DFT results

ScNb$_2$Mn$_3$ [P4/mmm, #123], under 8 GPa by r2SCAN meta-GGA (remark: doubtful: the cells may be in different spin or electronic states, so their differences needn't come from the stated change) -> total magnetic moment per atom 0.2 μB/atom
Ag2CoSnS4 [I-42m] by r2SCAN meta-GGA (remark: not the ground state) -> total magnetic moment per atom 0.4 μB/atom
CdNiC$_2$O$_6$ [R$\bar{3}$, #148] by sX-LDA -> total magnetic moment per atom 0.2 μB/atom
Pt2Cu3Ni3 [Fmmm] by r2SCAN+rVV10 -> total magnetic moment per atom 0.3 μB/atom
NiWO$_4$ [P2/c, #13], biaxial ε$_∥$ = -3%, (100) plane by HSE06 hybrid DFT (remark: not the ground state) -> total magnetic moment per atom 0.3 μB/atom
Gd3AlO [P-4m2] by DFT (PBEsol) -> total magnetic moment per atom 0.0 μB/atom
FePd$_3$ [P4/mmm, #123] by DFT-LDA -> total magnetic moment per atom 0.0 μB/atom [observed: FePd3 (Cu3Au type, Pm-3m): saturation moment per atom 1.1 μB (polycrystal, atomically ordered, extrapolated to 0 K, magnetisation)]
MnO [Cmc21] by SCAN+rVV10 -> total magnetic moment per atom 0.0 μB/atom